Within LAK, Pb substituting for Ga (site 2 of 5) in Ga5As4Sb (Cm) (1 in 15) (remark: doubtful: it includes the strain energy of another functional's geometry) is found to have a substitution energy of 1.64 eV.